{"formula": "Cu3Rb2KAsP", "sg": "R3m", "xc": "DFT (r2SCAN)", "enthalpy of formation [eV per atom]": -0.36}